Simulation summary

## tetragonal Cs2KZrOH5 (I4mm, no. 107), +1% uniaxial strain along [100], other dimensions held
LDA results
theoretical min. direct gap: 2.122 eV

## K3RbCu2Sb2 (Pm)
PBEsol results
volume: 32 Å³/atom

## monoclinic LiTa2NbO8 (Cm, no. 8)
r2SCAN+D3(BJ)-ATM results
remark: doubtful: it includes the strain energy of another functional's geometry
mixing energy relative to LiNb3O8 and LiTa3O8 in the Cm structure: 8.647 meV/atom

## hexagonal TiCu2Al (P63/mmc, no. 194)
r2SCAN-L results
theoretical energy gap: 0.0 eV

## cubic Co3Si (Pm-3m, no. 221)
LDA results
density of states within about 0.2 eV of the Fermi energy: 1.437 states/eV per atom
average Fermi velocity: 1.935 10⁵ m/s
degree of spin polarisation around E_F: -18.81 %
largest on-site spin moment: 0.226 μB

## tetragonal Cs2AuCl (P4/mmm, no. 123)
r2SCAN results
direction-averaged hole mass m_h (harmonic mean): 0.618 m_0

## LaYRhPd (Amm2)
PBEsol results
remark: without LO-TO splitting
maximum zone-center phonon frequency (no LO-TO splitting): 161 cm-1

## tetragonal Pt3Ni2Au (P4/mmm, no. 123)
PBEsol results
aggregate shear-wave velocity V_S: 2.053 km/s
elastic Debye temperature θ_D: 286.1 K

## trigonal ordered PtS0.25Se1.75 (P3m1, no. 156)
r2SCAN+D3(BJ) results
density of states within about 0.4 eV of the Fermi energy: 0.186 states/eV per atom

## trigonal MnHfSb2 (P-3m1, no. 164)
LDA results
magnetic moment: 0.9 μ_B/atom

## half-Heusler TiCoAs, at 8 GPa
LDA results
theoretical min. direct gap: 2.258 eV

## orthorhombic TiNiGe (Pnma, no. 62), +2% uniaxial strain along [010]
r2SCAN results
volume: 14 Å³/atom

## RuNiAgAl2 (I4mm), +0.75% biaxial strain in the (001) plane
PBEsol results
density of states within about 0.2 eV of the Fermi energy: 0.406 states/eV per atom
ħω_p (directional average): 4.979 eV
in-plane Drude plasma frequency: 5.168 eV
free-carrier plasma energy in the c direction: 4.579 eV
⟨ρλ⟩ (orientational average): 11.69 10⁻¹⁶ Ω m²
basal-plane resistivity scaling figure of merit (ρ_0λ): 10.39 10⁻¹⁶ Ω m²

## cubic Cs2NaScH6 (Fm-3m, no. 225)
PBEsol results
remark: without LO-TO splitting
maximum zone-center phonon frequency (no LO-TO splitting): 1311 cm-1

## Zn3In2O6 (R3m), +1.5% biaxial strain in the (0001) plane
r2SCAN0 results
theoretical min. direct gap: 3.284 eV
strain energy: 5.539 meV/atom
⟨σ_∥⟩ (tension positive): 4.605 GPa
experiment: unstrained Zn3In2O6 (lamellar, wurtzite-type ZnO slabs interspersed with InO3 lamella, R-3m): band gap = 2.6 eV

## orthorhombic ZrRhPdAu (Pmmm, no. 47), -1.6% uniaxial strain along [010]
r2SCAN results
volume: 16 Å³/atom